Calculations on KAs2 (potassium arsenide) (C2/m, monoclinic) with r²SCAN+rVV10 shifted to the HSE06 gap yield a computed energy difference ΔE (absorption onset minus band gap) of 0.56 eV, an absorption threshold for vertical transitions at α = 10 μm⁻¹ of 2.33 eV, a 589 nm absorption coefficient due to k-conserving transitions of 5.7 per μm and a limiting efficiency of a 0.5-micrometre-thick solar cell based on the direct absorption spectrum of 22.5 %.

Calculations on BiAsN (C2/m, monoclinic) with r²SCAN + SOC yield a valence-band spin-splitting energy of 0.00 meV, a k-linear spin-splitting coefficient of the valence band of 0.00 eV Å, a conduction band spin-splitting energy of 0.00 meV and a spin-splitting coefficient α_CB of 0.00 eV Å.

Calculations on Ni3AsS (Pmc21) with r2SCAN (remark: elastically unstable) yield a density of 6.83 g cm⁻³.

Calculations on K2ZnSi4O10 (P212121, orthorhombic) with r2SCAN yield a computed energy band gap of 5.0 eV.

Calculations on SrCuTaS4 (strontium copper tantalum sulfide) (P21/m, monoclinic) with r²SCAN+rVV10 yield a rigidity modulus of 10.0 GPa, a Young's modulus E of 26.3 GPa, a ν of 0.31, a density of 4.48 g cm⁻³, a bulk modulus of elasticity of 12.1 GPa and a Ranganathan–Ostoja-Starzewski anisotropy index of 13.

Calculations on RbK2(CO3)2 (R-3m) with r2SCAN yield an E_form of -1.7 eV per atom.

Calculations on the Co-Pt compound CoPt (Cmcm, orthorhombic) with r2SCAN yield a bare intraband plasma frequency ħω_p of 5.97 eV, a minimum Drude plasma frequency over polarization directions of 5.07 eV, a localised surface plasmon Q factor (−ε_1/ε_2) for 633 nm light of 0.34, a fraction of incident sunlight absorbed by an opaque specimen of 32 %, a visible light transmission (VLT) through a 10 nm film of 15 % and a width of the hyperbolic frequency range of 0.00 eV.

With r2SCAN, we obtain for the Fe-Co compound Fe2Co3 (I4/mmm, tetragonal) a N_3d(E_F) of Fe in states/(eV·Fe atom) of 0.19 and a N_3d(E_F) of Co in states/(eV·Co atom) of 0.43.

Calculations on PbFCl-type barium bromide fluoride with r²SCAN+rVV10 yield a principal EFG component V_zz at the Ba site of 3.27 ×10²¹ V/m², a η of the EFG at Ba of 0.00, a magnitude of e²qQ/h at the Ba site of 18.6 MHz, a highest ν_NQR(Ba) of 9.32 MHz, a principal EFG component V_zz at the Br site of -1.72 ×10²¹ V/m² and a η of the EFG at Br of 0.00.

With r²SCAN+rVV10 shifted to the HSE06 gap, we obtain for Ca3TeSe2 (Immm, orthorhombic) a computed energy difference ΔE (absorption onset minus band gap) of 0.70 eV, an absorption threshold for vertical transitions at α = 10 μm⁻¹ of 3.75 eV, a 589 nm absorption coefficient due to k-conserving transitions of 0.00 per μm and a limiting efficiency of a 0.5-micrometre-thick solar cell based on the direct absorption spectrum of 2.4 %.

With r²SCAN+U, we obtain for K2Sr2NpO6 (potassium strontium neptunium oxide) (C2/m, monoclinic) a nearest-neighbour bond length d(Np–O) of 2.07 angstrom, a nearest-neighbour bond length d(Sr–O) of 2.48 angstrom and a nearest-neighbour bond length d(K–O) of 2.75 angstrom.

With r²SCAN+U, we obtain for CsCeMnO3 (cesium cerium manganese oxide) (Cmcm, orthorhombic) a n(Mn 3d) per atom summed over filled states of 5.2, a mean energy of the filled manganese 3d states measured from the valence band edge of -4.45 eV, a n(O 2p) per atom summed over filled states of 5.0 and a mean energy of the filled oxygen 2p states measured from the valence band edge of -4.21 eV.